Computed values

Q: What does MACE-MPA-0 (machine-learned potential) give for BiCoLa₃(100) surface [I4/mcm] (14.9 Å film) (remark: doubtful)?
A: The γ_surf is 0.68 J/m².

Q: What does DFT-r2SCAN give for Al₅Co₄Ta [P4/mmm]?
A: The DOS within ~0.2 eV of EF is 0.428 states/eV per atom.

Q: What does DFT-r2SCAN give for CSi₃Sn₂(010) surface [Cm] (5.8 Å film)?
A: The average distance from each atom to its closest neighbor is 2.118 Å, the slab thickness d between the centres of the outermost atoms is 4.854 Å and the minimum nearest-neighbour distance is 1.761 Å.

Task: estimate the r2SCAN+SOC result for AuBi₂La [P4/nmm].
Answer: DOS within ~0.4 eV of EF 0.339 states/eV per atom

Task: estimate the HISS result for HfO₆Pt₂(112̄0) surface [P3̄1m] (10.4 Å film).
Answer: calculated direct gap Eg,dir 2.448 eV

Task: estimate the DFT-HSE06 result for Zr2Rh25 [R-3m] (far pair).
Answer: DOS within ~0.4 eV of EF 0.904 states/eV per atom

Q: What does DFT-r2SCAN give for CaO₃Zr(112̄0) surface [R3c] (8.4 Å film)?
A: The calculated electronic band gap is 4.25 eV.

Q: What does r2SCAN+D3(BJ) give for an arsenic atom occupying a sulfur lattice site (site 1 of 3) in ordered HfS₁.₅Se₀.₅ [P3m1] (1 in 12)?
A: The substitutional energy is 3.06 eV.

Q: What does r2SCAN+rVV10 give for a nanosheet of Br₂CoCrS₂ [P2₁/m] (1 layer)?
A: The magnetic moment per atom is 0.50 Bohr magnetons per atom.

Q: What does r2SCAN+D3(BJ)-ATM give for BaO₆Ru₂(100) surface [Pbam] (9.0 Å film)?
A: The DOS within ~0.2 eV of EF is 0.501 states/eV per atom.

Q: What does DFT-PBEsol give for As₄BeGeSiZn [I4̄]?
A: The mean atomic volume is 20.5 Å3/atom.

Q: What does DFT-HSE06 give for a (100) slab of Ni₇Pd₅ (about 12 Å thick ({10-12} on the underlying hexagonal axes))?
A: The calculated electronic band gap is 0.00 eV.

Task: estimate the r2SCAN+D3(BJ) result for an antimony atom occupying a silicon lattice site in Ba₂S₄Si [Ama2] (1 in 4).
Answer: substitutional energy 2.76 eV

Q: What does rev-vdW-DF2 give for Al₂AuMg₈(001) surface [Immm] (21.4 Å film) (remark: doubtful: it includes the strain energy of another functional's geometry)?
A: The γ_surf is 0.79 J/m².

Task: estimate the DFT-HSE06 result for Al₃Co₂Cu(110) surface [P4/mmm] (10.0 Å film) (remark: doubtful: it includes the strain energy of another functional's geometry).
Answer: γ_surf 1.26 J/m²

Q: What does EAM (force field) give for FeW₃ [Fm3̄m] (remark: without LO-TO splitting)?
A: The ω_max(Γ) is 228 cm⁻¹.

Task: estimate the HISS result for neutral antisite palladium on the silver sublattice in Ag₃Pd [P6₃/mmc] (24-atom cell) (remark: doubtful).
Answer: DOS within ~0.4 eV of EF 0.230 states/eV per atom

Q: What does BEEF-vdW give for Bi₂Sr₆Zn(101̄0) surface [P6̄2m] (22.9 Å film) (remark: doubtful)?
A: The DOS within ~0.2 eV of EF is 0.552 states/eV per atom.

Q: What does MS1 give for Ti3B2 [P4/mbm]?
A: The DOS within ~0.4 eV of EF is 0.917 states/eV per atom.

Task: estimate the DFT-r2SCAN result for Pt3TeS2Se3 [Cm].
Answer: DOS within ~0.4 eV of EF 0.196 states/eV per atom

Task: estimate the DFT (LDA) result for a neutral antimony vacancy (site 2 of 4) in ordered In₀.₈Ga₀.₂As₀.₂Sb₀.₈ [R3m] (30-atom cell, from the pure elements) (remark: doubtful: it includes the strain energy of another functional's geometry).
Answer: ΔEf 2.54 eV

Q: What does PET-OMAD-S (machine-learned potential) give for a silver atom occupying a calcium lattice site in infinite-layer CaCuO₂ (1 in 8)?
A: The substitutional energy is 6.59 eV.

Task: estimate the DFT-r2SCAN result for B₂Mo₂Ta(100) surface [P4/mbm] (6.1 Å film).
Answer: DOS within ~0.2 eV of EF 0.710 states/eV per atom

Q: What does SCAN0 give for Ag₃Se₄V [P4̄3m]?
A: The calculated largest energy gap near the Fermi level is 2.456 eV and the calculated E_gap (HOMO-LUMO) is 2.456 eV.